Computed values

## CoVLiGe (F-43m, #216)
r2SCAN results
crystallographic density Dx: 6.65 g/cm^3
formation energy with respect to competing phases: 145 meV per atom
E_coh: 3.91 eV atom⁻¹
D(EF): 0.79 per eV per atom